Ba4Al3Si5 [P-6m2]
functional: r2SCAN+rVV10
V/N: 27.0 Å³/atom

Sr16Sc7GaW8O48 [P-1]
functional: r2SCAN+U
mass per unit volume: 6.49 g cm⁻³
energy relative to the most stable decomposition products: 3 meV per atom

CdSiN2 [Pna21]
functional: r2SCAN
net magnetic moment μ: 0.00 μB per atom

Sr3SnCl8 [I4/mmm], (111)-oriented surface
functional: r2SCAN
surface energy per unit area: 0.25 J/m^2

Hf3FeN [Cmcm]
functional: r2SCAN
mass per unit volume: 12.94 g cm⁻³
energy relative to the most stable decomposition products: 30 meV per atom
cohesive energy of the solid: 6.64 eV/atom
total DOS at the Fermi energy: 0.55 per eV per atom

Co3CuN [Pm-3m]
functional: r2SCAN
shear modulus G: 100 GPa
E: 260 GPa

Hf2ZnN [P63/mmc]
functional: r2SCAN
mass per unit volume: 11.66 g cm⁻³
energy relative to the most stable decomposition products: 96 meV per atom
cohesive energy of the solid: 5.79 eV/atom
total DOS at the Fermi energy: 0.37 per eV per atom

HfGe2O6 [C2/c]
functional: r2SCAN
mass per unit volume: 5.52 g cm⁻³
energy relative to the most stable decomposition products: 72 meV per atom
cohesive energy of the solid: 5.87 eV/atom